LDA (VWN) predicts that BaCaZr2O6 [P4/mmm] (started as P4/mmm (form 2)) (remark: doubtful: it includes the strain energy of another functional's geometry) has an E − E(P4/mmm, form 1) of -4.21 meV/atom.